Formula, Symmetry, Functional, Remark, Result
La2YLuO6, P-6m2, MS0, -, directional harmonic mean hole mass ⟨1/mh*⟩⁻¹ 1.718 m0
Li2SrSnTe2Se2, "Fmm2, #42", r2SCAN+D3(BJ)-ATM, -, directional harmonic mean hole mass ⟨1/mh*⟩⁻¹ 0.620 m0
Hg2Zn2S3Se, "R3m, #160", DFT (r2SCAN), -, directional harmonic mean hole mass ⟨1/mh*⟩⁻¹ 0.219 m0
Ca3Ta2O8, C2/m, DFT (PBEsol), doubtful: two programs disagree under PBEsol, directional harmonic mean hole mass ⟨1/mh*⟩⁻¹ 2.422 m0
Pb5S3Te2, I-4m2, DFT (r2SCAN), -, directional harmonic mean hole mass ⟨1/mh*⟩⁻¹ 0.342 m0
Zn4S2SeTe, "Amm2, #38", r2SCAN+rVV10, -, directional harmonic mean hole mass ⟨1/mh*⟩⁻¹ 0.309 m0
SrBi2In2O7, R32, MS-PBEl, -, directional harmonic mean hole mass ⟨1/mh*⟩⁻¹ 2.826 m0
CsRb2BiF6, "R3, #146", DFT (PBEsol), doubtful, directional harmonic mean hole mass ⟨1/mh*⟩⁻¹ 3.345 m0
Ba2TaNbO7, "Cm, #8", DFT (r2SCAN), -, directional harmonic mean hole mass ⟨1/mh*⟩⁻¹ 2.678 m0; highest zone-center phonon frequency of the computed cell 908.7 cm⁻¹
SrMg2S3, "P-3m1, #164", mBJ, -, directional harmonic mean hole mass ⟨1/mh*⟩⁻¹ 0.638 m0
Ba2HgTe2F2, "P-4m2, #115", DFT (r2SCAN), -, directional harmonic mean hole mass ⟨1/mh*⟩⁻¹ 0.607 m0
half-Heusler TiIrAs, -, mBJ, -, directional harmonic mean hole mass ⟨1/mh*⟩⁻¹ 0.448 m0